Simulation summary

Within r2SCAN+rVV10, the reaction Zn-O-H* + SiH(NMe2)3 → Zn-O-SiH(NMe2)2* + HNMe2 (next cycle's ligand exchange; following O-H* + ZnMe2 → O-ZnMe* + CH4 and then O-ZnMe* + H2O → O-Zn(OH)* + CH4; the grafted Zn is bonded to one O and one OH of the surface) on α-cristobalite SiO2(101) with 4.9 single silanols per nm² (1.63 nm² cell) (remark: the reference surface relaxed to a lower form) is found to have a TS bond length of the new H-N bond of 1.03 Å, a TS bond length of the new Si-O bond of 2.40 Å, a TS bond length of the scissile O-H bond of 2.12 Å and a TS bond length of the scissile Si-N bond of 1.88 Å.